interstitial N at the Σ5 (310)[001] symmetric tilt grain boundary in fcc Cu, one N per 0.20 nm² of grain boundary, 0 K tensile test along the boundary normal without Poisson contraction, 40-site bicrystal, smallest width 3.6 Å, boundary separation 12 Å, strain referenced to the pristine bicrystal length, tensile positive by r2SCAN (remark: not fully relaxed) → normal stress (at 16.5% strain) 8.2 GPa, normal stress (at 18% strain) 8.8 GPa
Zr substituting for Al at the Σ5 (210)[001] symmetric tilt grain boundary in CsCl-type NiAl, one Zr atom per 0.37 nm² of boundary, pulled along its normal at 0 K with the lateral lattice held, 88-site bicrystal 5.7 Å across at its narrowest with boundaries 14 Å apart, strain counted from the clean bicrystal's length, tension positive by RPBE → normal stress (at 14.25% strain) 16.2 GPa